formula, space group, theory, result
tetragonal Ni2CuIn, I4/mmm, r²SCAN, phonon-induced electrical resistivity parallel to the basal plane at room temperature 6.258 μΩ·cm; phonon contribution to the c-axis resistivity at room temperature 2.938 μΩ·cm; λ 0.134; electronic MFP λe (T = 300 K) 23.19 nm
trigonal ordered Sc0.25Ga0.25Al0.5N, P3m1, PET-OMat-S (machine-learned potential), elastic constant C44 67.86 GPa; Poisson's ratio (Voigt–Reuss–Hill average) 0.283; polycrystalline longitudinal sound velocity 8.404 km s⁻¹; polycrystalline shear wave velocity 4.623 km s⁻¹; θD^el 672.2 K
rhombohedral CuAl4InO8, R3m, r2SCAN+D3(BJ), electron effective mass m* 0.40 mₑ
NiPt, Pm-3m, r²SCAN, calculated density 16.31 g/cm^3; average distance from each atom to its closest neighbor 2.560 Å; unit-cell edge length a 2.956 Å; mean Pt-site bond distance (CN = 8) 2.560 Å
Zr8CuRuRh2, I4/mmm, PBEsol, volume per atom 18.6 Å3/atom
B4AlPSb4, R3m, PET-MAD-S 1.6 (machine-learned potential), volume per atom 18.5 Å3/atom
Ti2WNi, Fm-3m, r²SCAN, volume per atom 14.5 Å3/atom
trigonal Zr2Nb2CN, P3m1, r²SCAN, theoretical bandgap 0.00 eV